hexagonal Y2In4O9 (yttrium indium oxide) (P63cm, No. 185), ion: Cu, by: interstitial, directions: 1 / a search for hops corrected in HSE06 (with a learned potential, which alone relaxed some or all structures) / lowest barrier to long-range interstitial Cu migration with the HSE06 hybrid functional 0.98 eV
Mg3TeO6 (Ia-3), ion: Cu, by: interstitial, directions: 1 / HSE06 (on a learned potential's structures, which DFT didn't relax again where its forces were small, with any size correction from that potential's own relaxations, and in HSE06's lattice) / lowest barrier to long-range interstitial Cu migration with the HSE06 hybrid functional 0.99 eV
orthorhombic YTa2O5N (Pnma, No. 62), ion: Cu, by: interstitial, directions: 1 / a search for hops corrected in HSE06 (with a learned potential, which alone relaxed some or all structures) / lowest barrier to long-range interstitial Cu migration with the HSE06 hybrid functional 1.89 eV
monoclinic Ca5Sc2O8 (calcium scandium oxide) (C2/m, No. 12), ion: Cu, by: interstitial, directions: 1 / a search for hops corrected in HSE06 (with a learned potential, which alone relaxed some or all structures) / lowest barrier to long-range interstitial Cu migration with the HSE06 hybrid functional 3.34 eV
CrRhO3 (R-3), ion: Cu, by: interstitial, directions: 1 / HSE06 (on a learned potential's structures, which DFT didn't relax again where its forces were small, with any size correction from that potential's own relaxations, and in HSE06's lattice) / lowest barrier to long-range interstitial Cu migration with the HSE06 hybrid functional 2.91 eV
monoclinic LaHfSiB3O10 (Pc, No. 7), ion: Cu, by: interstitial, directions: 1 / HSE06 (on a learned potential's structures, which DFT didn't relax again where its forces were small, with any size correction from that potential's own relaxations, and in HSE06's lattice) / lowest barrier to long-range interstitial Cu migration with the HSE06 hybrid functional 2.86 eV
triclinic MnSn2O5 (manganese tin oxide) (P-1, No. 2) / HSE06 (on a learned potential's structures, which DFT didn't relax again where its forces were small, with any size correction from that potential's own relaxations, and in HSE06's lattice) / lowest barrier to long-range interstitial Cu migration with the HSE06 hybrid functional 0.25 eV
monoclinic LaLuSi2B2O10 (Pc, No. 7), ion: Cu, by: interstitial, directions: 1 / HSE06 (on a learned potential's structures, which DFT didn't relax again where its forces were small, with any size correction from that potential's own relaxations, and in HSE06's lattice) / lowest barrier to long-range interstitial Cu migration with the HSE06 hybrid functional 3.66 eV
rhombohedral Ni3Mn3V4O16 (nickel manganese vanadium oxide) (R32, No. 155), ion: Cu, by: interstitial, directions: 1 / a search for hops corrected in HSE06 (with a learned potential, which alone relaxed some or all structures) / lowest barrier to long-range interstitial Cu migration with the HSE06 hybrid functional 2.22 eV
tetragonal Si39C41 (P-4, No. 81), ion: Cu, by: interstitial, directions: 1 / HSE06 (on a learned potential's structures, which DFT didn't relax again where its forces were small, with any size correction from that potential's own relaxations, and in HSE06's lattice) (remark: here with no correction for the supercell's size) / lowest barrier to long-range interstitial Cu migration with the HSE06 hybrid functional 0.86 eV
BiGaO3 (R3c), ion: Cu, by: interstitial, directions: 1 / a search for hops corrected in HSE06 (with a learned potential, which alone relaxed some or all structures) (remark: here with no correction for the supercell's size) / lowest barrier to long-range interstitial Cu migration with the HSE06 hybrid functional 0.87 eV
MgSc6C2O6 (Fm-3m), ion: Cu, by: interstitial, directions: 1 / a search for hops corrected in HSE06 (with a learned potential, which alone relaxed some or all structures) / lowest barrier to long-range interstitial Cu migration with the HSE06 hybrid functional 4.63 eV
Ca5Mg4V6O24 (I4122), ion: Cu, by: interstitial, directions: 1 / a search for hops corrected in HSE06 (with a learned potential, which alone relaxed some or all structures) / lowest barrier to long-range interstitial Cu migration with the HSE06 hybrid functional 3.12 eV
monoclinic Al4Mo2O9 (aluminum molybdenum oxide) (C2/m, No. 12) / a search for hops corrected in HSE06 (with a learned potential, which alone relaxed some or all structures) / lowest barrier to long-range interstitial Cu migration with the HSE06 hybrid functional 0.13 eV
Cr2TeO6 (P42/mnm), ion: Cu, by: interstitial, directions: 1 / HSE06 (on a learned potential's structures, which DFT didn't relax again where its forces were small, with any size correction from that potential's own relaxations, and in HSE06's lattice) / lowest barrier to long-range interstitial Cu migration with the HSE06 hybrid functional 1.20 eV
trigonal RbAlGeO4 (P31c, No. 159), ion: Cu, by: interstitial, directions: 1 / a search for hops corrected in HSE06 (with a learned potential, which alone relaxed some or all structures) (remark: here with no correction for the supercell's size) / lowest barrier to long-range interstitial Cu migration with the HSE06 hybrid functional 1.02 eV
ilmenite-type magnesium metagermanate (R-3, No. 148), ion: Cu, by: interstitial, directions: 1 / a search for hops corrected in HSE06 (with a learned potential, which alone relaxed some or all structures) / lowest barrier to long-range interstitial Cu migration with the HSE06 hybrid functional 0.92 eV
rhombohedral CaMn(BO3)2 (R-3, No. 148), ion: Cu, by: interstitial, directions: 1 / HSE06 (on a learned potential's structures, which DFT didn't relax again where its forces were small, with any size correction from that potential's own relaxations, and in HSE06's lattice) / lowest barrier to long-range interstitial Cu migration with the HSE06 hybrid functional 0.14 eV
cubic samarium pyrogermanate (Fd-3m, No. 227), ion: Cu, by: interstitial, directions: 1 / a search for hops corrected in HSE06 (with a learned potential, which alone relaxed some or all structures) / lowest barrier to long-range interstitial Cu migration with the HSE06 hybrid functional 1.73 eV
orthorhombic NaScSiO4 (Pnma, No. 62), ion: Cu, by: interstitial, directions: 1 / HSE06 (on a learned potential's structures, which DFT didn't relax again where its forces were small, with any size correction from that potential's own relaxations, and in HSE06's lattice) / lowest barrier to long-range interstitial Cu migration with the HSE06 hybrid functional 1.43 eV
orthorhombic Cs3K(SO4)Te (Pmc21, No. 26), ion: Cu, by: interstitial, directions: 1 / HSE06 (on a learned potential's structures, which DFT didn't relax again where its forces were small, with any size correction from that potential's own relaxations, and in HSE06's lattice) / lowest barrier to long-range interstitial Cu migration with the HSE06 hybrid functional 1.23 eV
cubic bismuth trioxide (Pa-3, No. 205), ion: Cu, by: interstitial, directions: 1 / HSE06 (on a learned potential's structures, which DFT didn't relax again where its forces were small, with any size correction from that potential's own relaxations, and in HSE06's lattice) (remark: here with no correction for the supercell's size) / lowest barrier to long-range interstitial Cu migration with the HSE06 hybrid functional 0.86 eV
Gd8V7O24 (P-1), ion: Cu, by: interstitial, directions: 1 / a search for hops corrected in HSE06 (with a learned potential, which alone relaxed some or all structures) / lowest barrier to long-range interstitial Cu migration with the HSE06 hybrid functional 3.71 eV
triclinic Ni8Cr2O11 (nickel chromium oxide) (P-1, No. 2) / a search for hops corrected in HSE06 (with a learned potential, which alone relaxed some or all structures) / lowest barrier to long-range interstitial Cu migration with the HSE06 hybrid functional 4.81 eV
Ba4HfTi3O12 (I4mm) / HSE06 (on a learned potential's structures, which DFT didn't relax again where its forces were small, with any size correction from that potential's own relaxations, and in HSE06's lattice) / lowest barrier to long-range interstitial Cu migration with the HSE06 hybrid functional 0.7 eV
cubic ordered Ga1.5Al0.5O3 (Ia-3, No. 206), ion: Cu, by: interstitial, directions: 1 / a search for hops corrected in HSE06 (with a learned potential, which alone relaxed some or all structures) / lowest barrier to long-range interstitial Cu migration with the HSE06 hybrid functional 1.36 eV
Ni2FeTaO6 (R3), ion: Cu, by: interstitial, directions: 1 / HSE06 (on a learned potential's structures, which DFT didn't relax again where its forces were small, with any size correction from that potential's own relaxations, and in HSE06's lattice) (remark: here with no correction for the supercell's size) / lowest barrier to long-range interstitial Cu migration with the HSE06 hybrid functional 1.05 eV
beta-silicon carbide, ion: Cu, by: interstitial, directions: 1 / HSE06 (on a learned potential's structures, which DFT didn't relax again where its forces were small, with any size correction from that potential's own relaxations, and in HSE06's lattice) / lowest barrier to long-range interstitial Cu migration with the HSE06 hybrid functional 1.62 eV
Ni4PtO6 (Fddd), ion: Cu, by: interstitial, directions: 1 / a search for hops corrected in HSE06 (with a learned potential, which alone relaxed some or all structures) / lowest barrier to long-range interstitial Cu migration with the HSE06 hybrid functional 1.55 eV
Y20Hf9N32 (Cm) / HSE06 (on a learned potential's structures, which DFT didn't relax again where its forces were small, with any size correction from that potential's own relaxations, and in HSE06's lattice) / lowest barrier to long-range interstitial Cu migration with the HSE06 hybrid functional 5.97 eV